DFT results

With HSE06 hybrid DFT, we obtain for AlInN2 (Cmmm) a mixing energy relative to AlN and InN in the P42/mnm structure of 46.66 meV/atom.